Simulation summary

LuRhO3 in R-3
functional: r2SCAN
shear modulus: 63 GPa
Young's modulus: 171 GPa

(VO)2(SO4)2·H2O in P-1
functional: r²SCAN+U+rVV10
shear modulus: 28 GPa
Young's modulus: 71 GPa

Ba3V2O7 in I4/mmm
functional: r²SCAN+U
shear modulus: 61 GPa
Young's modulus: 155 GPa

Ni7Al2O10 in P-1
functional: r²SCAN+U
shear modulus: 110 GPa
Young's modulus: 277 GPa

ScTa24As16S16 in Pm
functional: r2SCAN
shear modulus: 54 GPa
Young's modulus: 135 GPa

PrGeBO5 in P31
functional: r2SCAN
shear modulus: 71 GPa
Young's modulus: 183 GPa

Zr2GeSi3 in Amm2
functional: r2SCAN
shear modulus: 96 GPa
Young's modulus: 229 GPa

Ni3Ga2Sn in P-6m2
functional: r2SCAN
shear modulus: 67 GPa
Young's modulus: 174 GPa